Calculated properties

According to PBEsol (partly with r2SCAN force constants) + T-matrix and Boltzmann transport, Ptᵢ in diamond-cubic germanium in No. 227 (neutral, defect concentration 1 × 10²⁰ cm⁻³) (remark: the same calculation in r2SCAN missed its lab check; from a small supercell, whose images affect the defect strongly; the host's gap nearly or wholly closes in this functional; rough, as an atom is too loosely held to be harmonic; sensitive to a small gap between the defect's levels) has a phonon thermal conductivity at 300 K including only the defect's force-constant perturbation and not its mass of 29.0 W/mK. According to r2SCAN + T-matrix and Boltzmann transport, Cr_C in 3C-silicon carbide (net charge +2, 2 unpaired e⁻, Cr relaxes off-site to a V-Cr_i-like complex, 1E20 defects/cc, no scattering by free electrons or holes) (remark: this method missed its lab check on dopants that give free carriers; the defect's scattering is probably a little low; leaves out scattering by the defect's spin or reorientation; may not be converged in the phonon mesh; rough, as a distortion around the defect is nearly unstable; the force constants are rough) has a lattice contribution to thermal conductivity at 300 K including boundary scattering with Lb = 20 nm of 24.1 W/mK, a lattice contribution to thermal conductivity at 300 K including boundary scattering with Lb = 100 nm of 42.9 W/mK and a lattice contribution to thermal conductivity at 300 K including boundary scattering with Lb = 1000 nm of 60.6 W/mK. According to HSE06 (partly with r2SCAN force constants) + T-matrix and Boltzmann transport, As_O in indium gallium zinc oxide in No. 160 (ordered model, O site with 1 Ga and 3 Zn neighbors, q = -1, defect density 1e20 cm⁻³, without phonon-carrier scattering) (remark: the same calculation in r2SCAN missed its lab check on dopants that give free carriers; the defect's scattering is probably a little low; the change in the bonds probably reaches beyond the atoms calculated; the real, disordered material conducts heat much less well) has an in-plane (⊥ c) lattice thermal conductivity at 300 K of 18.9 W/mK and a c-axis lattice thermal conductivity κL at 300 K of 14.0 W/mK. According to r2SCAN + T-matrix and Boltzmann transport, As_O in rutile tin dioxide in No. 136 (charge state +5, off-site As (interstitial–vacancy-like), free-carrier scattering neglected, defect concentration 1×10²⁰ cm⁻³, directionally averaged) (remark: this method missed its lab check on dopants that give free carriers; its structure depends on the supercell's size) has a lattice thermal conductivity κL at 300 K in the mass-only approximation for defect scattering of 42.4 W/mK.